DFT results

compound, case, theory, remark, "common logarithm of the rate constant of the back reaction in s⁻¹ per site, at 300 °C and unit coverages"
the reaction N2H4* + F* → NH2NH* + HF* on Ru(0001), -, harmonic transition-state theory on rev-vdW-DF2, this method missed its lab check on barriers; a lower minimum than the products' lies just after the saddle, 9.3
the reaction Co(EtCp)* + H* → Co* + EtCpH* on Al/Co-terminated CoAl(110), EtCpH: 1-ethylcyclopentadiene, harmonic transition-state theory on rev-vdW-DF2, "this method missed its lab check on barriers; the program warned about an electronic state; the saddle is only one stage's, and another may be higher; DFT didn't follow the whole path", 3.5
BCl3(a) → BCl2(a) + Cl(a) on the Mo(321) surface with a preadsorbed boron density of 23.4 atoms/nm², simulation cell of 1.11 nm² in the surface plane, harmonic transition-state theory on optB88-vdW//rev-vdW-DF2, the same calculation in rev-vdW-DF2 missed its lab check on clean surfaces' barriers; the surface itself rearranges; the layer rearranges into a lower form than its reference; the layer has a lower arrangement that the search missed; the saddle has no imaginary mode on a rigid slab; counts from the reactant's rearranged layer, 7.2
reaction Ti(CH3CH(CH3)O)3* → Ti(CH3CH(CH3)O)2* + CH3CH(CH3)O* on Si-terminated C49-TiSi2(021) (axes a < c < b), -, harmonic transition-state theory on r2SCAN+rVV10//rev-vdW-DF2, the same calculation in rev-vdW-DF2 missed its lab check on barriers; the surface itself rearranges, 4.1
the reaction Al(CH3)3* + RuCl4* → Al(CH3)3Cl* + RuCl3* on Al-terminated RuAl(100), -, harmonic transition-state theory on RPBE//rev-vdW-DF2, "an adsorbate has partly split; a bond is so stretched that an adsorbate may be little more than its pieces; close to its periodic image, so may depend on the cell's size; further bonds break past the saddle", 1.0
"cleavage of chlorine from surface-bound SiCl2, with SiCl and Cl both staying adsorbed, on tetragonal MoSi2(112) terminated by silicon", -, harmonic transition-state theory on r2SCAN+rVV10//rev-vdW-DF2, the same calculation in rev-vdW-DF2 missed its lab check on barriers; the surface itself rearranges, 6.3
SiH2Cl(a) → SiHCl(a) + H(a) on the Rh(211) facet, -, harmonic transition-state theory on RPBE//rev-vdW-DF2, -, 10.1
SiH2N(CH3)2(a) → SiHN(CH3)2(a) + H(a) on the W(110) facet, -, harmonic transition-state theory on r2SCAN+rVV10//rev-vdW-DF2, the same calculation in rev-vdW-DF2 missed its lab check on barriers, 9.4